Cr2Mn3O12Si3 garnet by harmonic phonons (r2SCAN+U, with PBEsol+U's Born charges) => square root of the one-axis MSD of oxygen atoms at 298 K calculated with r²SCAN+U 0.075 Å, oxygen phonon band centre calculated with r2SCAN+U 497 1/cm
Al2Ge3Mn3O12 (Ia-3d) by harmonic phonons (r2SCAN+U, with PBEsol+U's Born charges) => square root of the one-axis MSD of oxygen atoms at 298 K calculated with r²SCAN+U 0.078 Å, oxygen phonon band centre calculated with r2SCAN+U 478 1/cm
As2HLiO8Ti (Pc), element: O by r2SCAN+U, harmonic => square root of the one-axis MSD of oxygen atoms at 298 K calculated with r²SCAN+U 0.111 Å
Mn3Cr2Ge3O12 (Ia-3d) by harmonic phonons (r2SCAN+U, with PBEsol+U's Born charges) => square root of the one-axis MSD of oxygen atoms at 298 K calculated with r²SCAN+U 0.082 Å, oxygen phonon band centre calculated with r2SCAN+U 464 1/cm